Simulation summary

Compound & Symmetry & Method & Heat of formation [eV atom⁻¹] \\
\hline
La32GeN31 & Pm-3m & DFT-r2SCAN & -1.46 \\
tetragonal Co$_2$CuSn & I4/mmm & DFT-r2SCAN & 0.19 \\
tetragonal CuBe$_2$GaTe$_4$ & I$\bar{4}$ & r2SCAN+rVV10 & -0.38 \\
rhombohedral Sc$_5$Hf$_3$N$_8$ & R$\bar{3}$m & DFT-PBEsol & -2.08 \\